1. orthorhombic scandium aluminum gallium nitride ScAl2GaN4 (Pmm2, No. 25), at the lattice parameters of YAl2GaN4: r2SCAN mean nearest-neighbour distance 1.971 Å, Sc-site bond length averaged over the 4 nearest neighbours 2.110 Å
2. tetragonal intermetallic Sc3Ru2Cu (P4/mmm, No. 123), at the lattice parameters of Ti3Ru2Cu: r2SCAN mean nearest-neighbour distance 2.633 Å, Sc-site bond length averaged over the 8 nearest neighbours 2.653 Å
3. NaBeAs (P63/mmc), on the lattice of NaBeSb: r2SCAN mean nearest-neighbour distance 2.713 Å, As-site bond length averaged over the 3 nearest neighbours 2.401 Å
4. W2Mo2S7Se (P3m1), +1.5% biaxial strain in the (0001) plane, other dimensions held: r2SCAN+D3(BJ) mean nearest-neighbour distance 2.425 Å, minimum first-shell coordination distance d_min of Mo 2.407 Å, largest Mo–ligand distance in the first coordination shell 2.518 Å
5. trigonal GaAlNP (P3m1, No. 156), at the lattice parameters of GaAlNAs: r2SCAN mean nearest-neighbour distance 2.079 Å, P-site bond length averaged over the 4 nearest neighbours 2.319 Å
6. tetragonal intermetallic ZrNb2W3 (P4/mmm, No. 123), at the lattice parameters of MoNb2W3: r2SCAN mean nearest-neighbour distance 2.752 Å, Zr-site bond length averaged over the 8 nearest neighbours 2.837 Å
7. Ta2Ge (I4/mcm), on the lattice of Hf2Ge: r2SCAN mean nearest-neighbour distance 2.749 Å, Ta-site bond length averaged over the 15 nearest neighbours 3.205 Å
8. Ru3Rh2Al5 (P2/m), on the lattice of Ru3Ni2Al5: r2SCAN mean nearest-neighbour distance 2.536 Å, Rh-site bond length averaged over the 14 nearest neighbours 2.721 Å
9. tetragonal hafnium telluride HfTe (I41md, No. 109), shear strain of +2.25% between the [110] and [001] directions: r2SCAN mean nearest-neighbour distance 2.880 Å, minimum first-shell coordination distance d_min of Te 2.880 Å, largest Te–ligand distance in the first coordination shell 2.902 Å
10. Mg2CdHgZnSe5 (Cm), on the lattice of Mg2CdHgZnS5: PBEsol mean nearest-neighbour distance 2.416 Å, Se-site bond length averaged over the 4 nearest neighbours 2.457 Å
11. cubic calcium magnesium nitride Ca3MgN (Pm-3m, No. 221), at the lattice parameters of Sr3MgN: r2SCAN mean nearest-neighbour distance 2.902 Å, Ca-site bond length averaged over the 2 nearest neighbours 2.680 Å
12. tetragonal Mg3BN3 (P4/mmm, No. 123), shear strain of +2.4% between the [110] and [001] directions: r2SCAN mean nearest-neighbour distance 1.750 Å, minimum first-shell coordination distance d_min of N 1.341 Å, largest N–ligand distance in the first coordination shell 2.176 Å
13. NiPbO3 (R-3): r2SCAN mean nearest-neighbour distance 1.924 Å, cell length a 4.906 Å, average nearest-neighbor distance around Pb (CN = 6) 2.737 Å
14. tetragonal magnesium mercury tin phosphide MgHgSn2P4 (I-4, No. 82), under uniaxial strain of +1.6% in the [001] direction, other dimensions fixed: HSE06 mean nearest-neighbour distance 2.539 Å, minimum first-shell coordination distance d_min of Hg 2.586 Å, largest Hg–ligand distance in the first coordination shell 2.586 Å
15. Nb2RuNi (P4/mmm), on the lattice of W2RuNi: r2SCAN mean nearest-neighbour distance 2.695 Å, Nb-site bond length averaged over the 12 nearest neighbours 2.698 Å
16. rhombohedral barium strontium zinc silicide BaSrZnSi (R3m, No. 160), at the lattice parameters of BaSrZnAl: r2SCAN mean nearest-neighbour distance 3.005 Å, Si-site bond length averaged over the 3 nearest neighbours 2.609 Å